{"formula": "(CH3)3CNH2 adsorbed on Ru(0001) precovered with 2,3-dimethylbutadiene at 1.3 molecules per nm²", "case": "1.59 nm² cell, dmbd: 2,3-dimethylbutadiene", "xc": "rev-vdW-DF2", "remark": "this method missed its lab check on clean surfaces; the clean surface's cell may differ in width", "E_ads − E_ads(clean surface), positive if weaker [eV]": 0.20}
{"formula": "H2 adsorbed on Mo(110) precovered with 1.7 PhMe per nm²", "case": "lateral cell area: 1.75 nm²", "xc": "r2SCAN+rVV10//rev-vdW-DF2", "remark": "the same calculation in rev-vdW-DF2 missed its lab check on clean surfaces; it may split as it lands; the search may have missed a lower arrangement of the layer; the clean surface's cell may differ in width", "E_ads − E_ads(clean surface), positive if weaker [eV]": 0.06}
{"formula": "Ir(MeCp)(chd) adsorbed on Ir(211) precovered with 7.7 NH per nm²", "case": "1.82 nm² cell, chd: 1,3-cyclohexadiene", "xc": "rev-vdW-DF2", "remark": "this method missed its lab check on clean surfaces; an adsorbate's ring lies on the surface, and has nearly left its metal; an adsorbed state may be short-lived; it binds differently on the clean surface", "E_ads − E_ads(clean surface), positive if weaker [eV]": 3.11}
{"formula": "COOH on Rh(211) in the presence of preadsorbed acac (1.7 ligands/nm²)", "case": "1.78 nm² cell, acac: acetylacetonate", "xc": "r2SCAN+rVV10//rev-vdW-DF2", "remark": "the same calculation in rev-vdW-DF2 missed its lab check on clean surfaces; the slab's lower magnetic state isn't used; the clean surface's cell may differ in width", "E_ads − E_ads(clean surface), positive if weaker [eV]": -0.31}